First-principles data

gaseous MoCl5(thf)⁺ (singlet, cation of: pentachloro(tetrahydrofuran)molybdenum) was studied in ωB97X-D3(BJ), where its maximum bond angle θ(Cl-Mo-O) equals 180 °.